Calculated properties

formula; symmetry; method; result
Mn3B7O13Br; F-43c; r2SCAN+U; "field gradient Vzz (Mn) 10.7 ×10²¹ V/m²; field gradient's asymmetry (Mn) 0.00; quadrupole coupling size (Mn) 85.7 MHz; highest NQR line (Mn) 25.7 MHz; field gradient Vzz (Br) -0.052 ×10²¹ V/m²; field gradient's asymmetry (Br) 0.00"
K2CuVCl6; C2; r2SCAN+U+rVV10; "field gradient Vzz (K) -0.96 ×10²¹ V/m²; field gradient's asymmetry (K) 0.57; quadrupole coupling size (K) 1.39 MHz; highest NQR line (K) 0.734 MHz; field gradient Vzz (Cu) 1.54 ×10²¹ V/m²; field gradient's asymmetry (Cu) 0.54"
C16H10F4O2S2; C2/c; r2SCAN+rVV10; "field gradient Vzz (O) -17.6 ×10²¹ V/m²; field gradient's asymmetry (O) 0.25; quadrupole coupling size (O) 10.9 MHz; highest NQR line (O) 3.22 MHz; field gradient Vzz (S) 15.5 ×10²¹ V/m²; field gradient's asymmetry (S) 0.46"
KNaSO4; P-3m1; r²SCAN; "field gradient Vzz (K) -0.27 ×10²¹ V/m²; field gradient's asymmetry (K) 0.00; quadrupole coupling size (K) 0.396 MHz; highest NQR line (K) 0.198 MHz; field gradient Vzz (S) -1.84 ×10²¹ V/m²; field gradient's asymmetry (S) 0.00"
C8H5BrO4; P-1; r2SCAN+rVV10; "field gradient Vzz (Br) 81.7 ×10²¹ V/m²; field gradient's asymmetry (Br) 0.26; quadrupole coupling size (Br) 610 MHz; highest NQR line (Br) 308 MHz"
Ag2MnGeTe4; Pmn2_1; r2SCAN+rVV10; "field gradient Vzz (Ag) -3.37 ×10²¹ V/m²; field gradient's asymmetry (Ag) 0.52; field gradient Vzz (Mn) 1.24 ×10²¹ V/m²; field gradient's asymmetry (Mn) 0.23; quadrupole coupling size (Mn) 9.92 MHz; highest NQR line (Mn) 2.95 MHz"
Sr2Ag3Zn; Fmmm; r²SCAN; "field gradient Vzz (Zn) 6.16 ×10²¹ V/m²; field gradient's asymmetry (Zn) 0.04; quadrupole coupling size (Zn) 18.2 MHz; highest NQR line (Zn) 5.45 MHz"
Mg2FePtO6; R3; r2SCAN+U; "field gradient Vzz (Fe) 1.75 ×10²¹ V/m²; field gradient's asymmetry (Fe) 0.00"
Pd3SbTe; Pmc21; r²SCAN; "field gradient Vzz (Sb) 16.6 ×10²¹ V/m²; field gradient's asymmetry (Sb) 0.17; quadrupole coupling size (Sb) 218 MHz; highest NQR line (Sb) 64.9 MHz; field gradient Vzz (Te) -12.7 ×10²¹ V/m²; field gradient's asymmetry (Te) 0.36"
C12H10Br2CdN4S2; C2/c; r2SCAN+rVV10; "field gradient Vzz (Cd) 4.99 ×10²¹ V/m²; field gradient's asymmetry (Cd) 0.96; field gradient Vzz (S) 21.1 ×10²¹ V/m²; field gradient's asymmetry (S) 0.34; quadrupole coupling size (S) 35.5 MHz; highest NQR line (S) 18.1 MHz"
Tl2In2SnCl6; C2/m; r2SCAN+rVV10; "field gradient Vzz (Tl) 4.13 ×10²¹ V/m²; field gradient's asymmetry (Tl) 0.34; field gradient Vzz (In) 4.34 ×10²¹ V/m²; field gradient's asymmetry (In) 0.98; quadrupole coupling size (In) 80.9 MHz; highest NQR line (In) 12.4 MHz"
trirubidium arsenide; P6_3/mmc; r2SCAN+rVV10; "field gradient Vzz (As) 1.96 ×10²¹ V/m²; field gradient's asymmetry (As) 0.00; quadrupole coupling size (As) 14.7 MHz; highest NQR line (As) 7.37 MHz"
NaTlHfCl6; P-31c; r2SCAN+rVV10; "field gradient Vzz (Na) 0.21 ×10²¹ V/m²; field gradient's asymmetry (Na) 0.00; quadrupole coupling size (Na) 0.533 MHz; highest NQR line (Na) 0.267 MHz; field gradient Vzz (Tl) -0.079 ×10²¹ V/m²; field gradient's asymmetry (Tl) 0.00"
CsCaAlTe3; Cmcm; r2SCAN+rVV10; "field gradient Vzz (Cs) 3.25 ×10²¹ V/m²; field gradient's asymmetry (Cs) 0.37; quadrupole coupling size (Cs) 0.269 MHz; highest NQR line (Cs) 0.057 MHz; field gradient Vzz (Ca) 1.17 ×10²¹ V/m²; field gradient's asymmetry (Ca) 0.35"
PuSn2I6; C2/m; r2SCAN+rVV10; "field gradient Vzz (Sn) -1.53 ×10²¹ V/m²; field gradient's asymmetry (Sn) 0.55"
Sr2MnPd4As3; P-4m2; r²SCAN; "field gradient Vzz (Sr) 1.35 ×10²¹ V/m²; field gradient's asymmetry (Sr) 0.74; quadrupole coupling size (Sr) 9.99 MHz; highest NQR line (Sr) 1.59 MHz; field gradient Vzz (Mn) 2.58 ×10²¹ V/m²; field gradient's asymmetry (Mn) 0.00"
LaPdBi; P6_3/mmc; r2SCAN+rVV10; "field gradient Vzz (La) 1.05 ×10²¹ V/m²; field gradient's asymmetry (La) 0.00; quadrupole coupling size (La) 5.23 MHz; highest NQR line (La) 1.12 MHz; field gradient Vzz (Pd) 10.3 ×10²¹ V/m²; field gradient's asymmetry (Pd) 0.00"
CoRh2Ir; Cm; r²SCAN; "field gradient Vzz (Co) -3.94 ×10²¹ V/m²; field gradient's asymmetry (Co) 0.17; quadrupole coupling size (Co) 40.0 MHz; highest NQR line (Co) 8.55 MHz"
BaIn3Bi2; C2/m; r2SCAN+rVV10; "field gradient Vzz (Ba) -1.00 ×10²¹ V/m²; field gradient's asymmetry (Ba) 0.25; quadrupole coupling size (Ba) 5.72 MHz; highest NQR line (Ba) 2.89 MHz"
YVCo2Sb2; Pmn2_1; r²SCAN; "field gradient Vzz (Y) -2.62 ×10²¹ V/m²; field gradient's asymmetry (Y) 0.34; field gradient Vzz (V) -1.25 ×10²¹ V/m²; field gradient's asymmetry (V) 0.31; quadrupole coupling size (V) 1.57 MHz; highest NQR line (V) 0.333 MHz"
Sr2CeTi2O7; I4/mmm; r2SCAN+U; "field gradient Vzz (Sr) -5.15 ×10²¹ V/m²; field gradient's asymmetry (Sr) 0.05; quadrupole coupling size (Sr) 38.0 MHz; highest NQR line (Sr) 6.33 MHz; field gradient Vzz (Ti) 2.66 ×10²¹ V/m²; field gradient's asymmetry (Ti) 0.41"
RbKBeI4; P2_1/m; r2SCAN+rVV10; "field gradient Vzz (Rb) 0.93 ×10²¹ V/m²; field gradient's asymmetry (Rb) 0.73; quadrupole coupling size (Rb) 3.01 MHz; highest NQR line (Rb) 1.63 MHz; field gradient Vzz (K) -0.91 ×10²¹ V/m²; field gradient's asymmetry (K) 0.71"
PuHfF7; P2_1; r2SCAN+U; "field gradient Vzz (Hf) 3.22 ×10²¹ V/m²; field gradient's asymmetry (Hf) 0.71; quadrupole coupling size (Hf) 263 MHz; highest NQR line (Hf) 53.3 MHz"
Ag2MnSe3; C2/c; r²SCAN; "field gradient Vzz (Ag) -2.58 ×10²¹ V/m²; field gradient's asymmetry (Ag) 0.77; field gradient Vzz (Mn) 0.85 ×10²¹ V/m²; field gradient's asymmetry (Mn) 0.97; quadrupole coupling size (Mn) 6.77 MHz; highest NQR line (Mn) 1.80 MHz"